When a substitutional C dopant paired with the Co interstitial (C_Si–Co_i) in elemental silicon (total spin moment of 2 μB in the +1 charge state and 1 μB in the 0 charge state) is calculated with r2SCAN (remark: the pair isn't bound at some charges; one charge would lose its carrier to a band; such energies were too low in their lab check), the vertical luminescence energy for conduction-band electron capture, initial defect charge +1 is 0.53 eV and the vertical photoionization energy for hole emission from charge state +1 is 0.24 eV.
We ran HISS on S on O's site next to a vacancy of O in β-Ga2O3 in C2/m (on the O site with 3 Ga neighbours at a mean 1.91 Å and the O site with 3 Ga neighbours at a mean 1.91 Å, net spin 1 μB at charge +1 and 0 μB at charge 0, in a metastable form at charge 0) (remark: one charge is never the lowest (negative U); the host also self-traps holes; such values missed their lab check) and found that its Eem for hole capture at q = 0 (vertical, if radiative) is 1.70 eV and its vertical photoionization energy for hole emission from charge state +1 is 5.13 eV.
When a W atom occupying a Hf lattice site paired with an O-site vacancy (W_Hf–V_O) in monoclinic hafnium dioxide (O site surrounded by 4 Hf atoms averaging 2.20 Å away, m_tot(q = +2) = 2 μB, m_tot(q = +1) = 1 μB, q = +2 not in its ground-state configuration) is calculated with HISS (remark: the host also self-traps holes; such values missed their lab check), the Eem for hole capture at q = +1 (vertical, if radiative) is 2.61 eV and the vertical photoionization energy for hole emission from charge state +2 is 4.96 eV.
We ran DD-r2SCAN on Si on Al's site next to a vacancy of N in wurtzite AlN in P63mc (net spin 1 μB at charge +3 and 0 μB at charge +2, in a metastable form at charge +3) (remark: one charge is never the lowest (negative U); the pair isn't bound at some charges; such values missed their lab check) and found that its vertical luminescence energy for conduction-band electron capture, initial defect charge +3 is 4.41 eV and its vertical photoionization energy for hole emission from charge state +3 is 2.24 eV.
We ran DD-r2SCAN on a Mn atom occupying a Ti lattice site (Mn_Ti) in rutile (titania) (total spin moment of 3 μB in the 0 charge state and 4 μB in the -1 charge state) (remark: depends on the cell's size; the host also self-traps holes; such values missed their lab check) and found that its Eem for hole capture at q = -1 (vertical, if radiative) is 0.67 eV and its vertical photoionization energy for hole emission from charge state 0 is 2.78 eV.
When Au on Hf's site in HfZrO4 in Pc (net spin 1 μB at charge -4 and 0 μB at charge -5, in a metastable form at charge -4) is calculated with HSE06 (remark: one charge is never the lowest (negative U); it has rearranged away from the named sites; an unsure charge correction; such energies were too low in their lab check), the vertical luminescence energy for conduction-band electron capture, initial defect charge -4 is 0.85 eV and the optical ionization energy (vertical) for electron detrapping from charge -5 is 2.99 eV.
When a Si-on-C antisite paired with a C-site vacancy (Si_C–V_C) in 4H-carborundum in P6_3mc, #186 (hk configuration on the C sublattice, M = 1 μB (q = +1) and 0 μB (q = 0), metastable geometry in the +1 charge state) is calculated with r2SCAN (remark: such energies were too low in their lab check), the vertical luminescence energy for conduction-band electron capture, initial defect charge +1 is 1.10 eV, the optical ionization energy (vertical) for electron detrapping from charge 0 is 2.13 eV, the Eem for hole capture at q = 0 (vertical, if radiative) is 0.48 eV and the vertical photoionization energy for hole emission from charge state +1 is 1.51 eV.
When a Ga-site vacancy paired with the H interstitial (V_Ga–H_i) in gallium(III) arsenide (total spin moment of 1 μB in the -1 charge state and 0 μB in the -2 charge state) is calculated with r2SCAN (remark: such energies were too low in their lab check), the vertical luminescence energy for conduction-band electron capture, initial defect charge -1 is 0.52 eV, the optical ionization energy (vertical) for electron detrapping from charge -2 is 0.69 eV, the Eem for hole capture at q = -2 (vertical, if radiative) is 0.26 eV and the vertical photoionization energy for hole emission from charge state -1 is 0.44 eV.
We ran HSE06 on W on Ge's site in rutile GeO2 in P42/mnm (net spin 0 μB at charge +2 and 1 μB at charge +1) (remark: such energies were too low in their lab check) and found that its vertical luminescence energy for conduction-band electron capture, initial defect charge +2 is 1.39 eV, its optical ionization energy (vertical) for electron detrapping from charge +1 is 3.13 eV, its Eem for hole capture at q = +1 (vertical, if radiative) is 0.64 eV and its vertical photoionization energy for hole emission from charge state +2 is 2.39 eV.
We ran DD-r2SCAN on a S atom occupying an O lattice site paired with a Sn atom occupying a Si lattice site (S_O–Sn_Si) in α-quartz silicon dioxide in P3_221, #154 (total magnetization (μB): 0 for q = +2, 1 for q = +1, metastable minimum for q = +1) (remark: it has rearranged away from the named sites; one charge is never the lowest (negative U); such values missed their lab check) and found that its vertical luminescence energy for conduction-band electron capture, initial defect charge +2 is 4.59 eV, its optical ionization energy (vertical) for electron detrapping from charge +1 is 8.92 eV, its Eem for hole capture at q = +1 (vertical, if radiative) is 1.66 eV and its vertical photoionization energy for hole emission from charge state +2 is 5.99 eV.
We ran r2SCAN on a Li atom occupying an Al lattice site (Li_Al) in sapphire (aluminium oxide) (total spin moment of 2 μB in the +2 charge state and 1 μB in the +1 charge state) (remark: the spin is unsure; one charge would lose its carrier to a band; such energies were too low in their lab check) and found that its vertical luminescence energy for conduction-band electron capture, initial defect charge +2 is 6.70 eV and its vertical photoionization energy for hole emission from charge state +2 is 0.45 eV.
We ran HSE06 on Pt on C's site in C in Fd-3m (net spin 2 μB at charge 0 and 3 μB at charge -1, in a metastable form at charge 0) (remark: such energies were too low in their lab check) and found that its vertical luminescence energy for conduction-band electron capture, initial defect charge 0 is 1.41 eV, its optical ionization energy (vertical) for electron detrapping from charge -1 is 1.81 eV, its Eem for hole capture at q = -1 (vertical, if radiative) is 3.49 eV and its vertical photoionization energy for hole emission from charge state 0 is 3.89 eV.
When La on Zr's site in monoclinic ZrO2 in P21/c (net spin 2 μB at charge +1 and 1 μB at charge 0) is calculated with HSE06 (remark: the same atoms are lower as another defect; such energies were too low in their lab check), the vertical luminescence energy for conduction-band electron capture, initial defect charge +1 is 3.40 eV.
When a N atom occupying an O lattice site (N_O) in hafnon (hafnium orthosilicate) (total magnetization (μB): 2 for q = +3, 1 for q = +2, metastable minimum for q = +2) is calculated with HSE06 (remark: one charge is never the lowest (negative U); the same atoms are lower as another defect; the spin is unsure; such energies were too low in their lab check), the vertical luminescence energy for conduction-band electron capture, initial defect charge +3 is 3.66 eV and the vertical photoionization energy for hole emission from charge state +3 is 3.58 eV.
When S on N's site next to a vacancy of N in wurtzite GaN in P63mc (net spin 0 μB at charge +2 and 1 μB at charge +1) is calculated with DD-r2SCAN (remark: the pair isn't bound at some charges; such values missed their lab check), the vertical luminescence energy for conduction-band electron capture, initial defect charge +2 is 0.36 eV, the optical ionization energy (vertical) for electron detrapping from charge +1 is 1.90 eV, the Eem for hole capture at q = +1 (vertical, if radiative) is 1.79 eV and the vertical photoionization energy for hole emission from charge state +2 is 3.33 eV.
We ran DD-r2SCAN on a Sb atom occupying an Y lattice site (Sb_Y) in cubic yttrium(III) oxide in Ia-3, #206 (Y site in a shell of 6 O, mean radius 2.28 Å, charge states -2 and -3 with net moments of 0 μB and 1 μB respectively) (remark: a lower electronic state was found; it has rearranged away from the named sites; one charge is never the lowest (negative U); the host also self-traps holes; such values missed their lab check) and found that its Eem for hole capture at q = -3 (vertical, if radiative) is 4.07 eV.